In experiments on Cr3Ge (Pm-3n), a = 4.623 Å (β-W type) and the density is 7.68 g/cm³ (cubic, theoretical). Cr3Ge (Pm-3n) was studied in GGA-PBEsol, where its a-axis lattice constant equals 4.528 angstrom, its D_calc equals 8.177 g/cc, its mean NN distance equals 2.331 angstrom, its min. Ge–1NN distance equals 2.531 angstrom and its longest Ge bond length in the first coordination shell equals 2.531 angstrom.
the barium scandium tantalum oxide Ba2ScTaO6 (P4/mmm, No. 123) (keeping the Ba2AlTaO6 lattice) was studied in GGA-PBE, where its lowest zone-center optical phonon frequency (negative if imaginary) equals 71.04 1/cm.
Nb2TiWO8 (Cm) (at 6 GPa) was studied in r²SCAN (remark: doubtful: the cells may differ in a second way, such as a distortion that only some of them made, so their differences needn't come from the stated change), where its DOS within ~0.4 eV of E_F equals 0.285 states/eV per atom.
Within optB88-vdW, GeBiSbSe4 (I-4m2, No. 119) is found to have an E_f of -0.22 eV/atom.
Within GGA-PBE, the calcium gallium tin hydride CaGaSnH (P3m1, No. 156) (remark: without LO-TO splitting) is found to have a top zone-centre optical mode of 1229 1/cm.
the gallium aluminum nitride Ga5AlN6 (Cm, No. 8) (-3% biaxial strain parallel to (001)) was studied in GGA-PBE, where its electron band mass equals 0.20 m_0.
A 2D form of Pb4Te3Se was studied in GGA-PBE (remark: doubtful), where its electron affinity (EA) equals 3.45 eV.
Within GGA-PBE, the palladium nickel boride PdNiB (Pmn21, No. 31) is found to have an a-axis lattice constant of 3.066 angstrom, a b-axis lattice constant of 4.520 angstrom, a c of 4.950 angstrom, a D_calc of 8.516 g/cc and a mean NN distance of 2.021 angstrom.
TaSi5Ge6 (C2, No. 5) was studied in GFN1-xTB (tight binding) (remark: without LO-TO splitting), where its top zone-centre optical mode equals 330 1/cm.
the europium rhodium arsenide Eu4Rh7As6 (Im-3m, No. 229) was studied in PBE+U, where its volume per atom equals 18.6 Å³/atom.
Within PBE+U, spinel MnIn2O4 (-0.75% biaxial strain parallel to (001)) is found to have a computed minimum direct energy gap of 0.971 eV.
potassium tetrafluoromanganate(II) (I4/mmm, No. 139) (uniaxial strain ε = -0.75% along [110]) was studied in GGA-PBEsol, where its mean transverse strain ε_trans equals 0.254 %.